Formula	Space group	System	Theory	Remark	Highest phonon wavenumber at q = 0 (without LO–TO splitting) [1/cm]
GaSe	-	2D form, uniaxially strained by +1.6% along a shortest lattice vector, transverse dimensions unchanged	GGA-PBEsol	without LO-TO splitting	309
CdHgSSe	P3m1	+1.5% uniaxial strain along [11-20]	PET-OMat-S (machine-learned potential)	without LO-TO splitting	229